r²SCAN predicts that MoCo2 intermetallic (Cmcm) (at a pressure of 5 GPa) has a d_max from Mo to its first coordination shell of 2.581 Å and a relative change in volume ΔV/V0 of -1.699 %.